Simulation summary

[BEEF-vdW] tetragonal CuRh2Mo (space group #139), (100) surface, t_film = 5.8 Å: work function φ = 4.97 eV